Computed values

At the HSE06 level, a Sn₃In₈(100) slab [C2/m] (15.3 Å thin film) (remark: doubtful: the cells may differ in a second way, such as a distortion that only some of them made, so their differences needn't come from the stated change) shows an electron work function of 3.9 eV.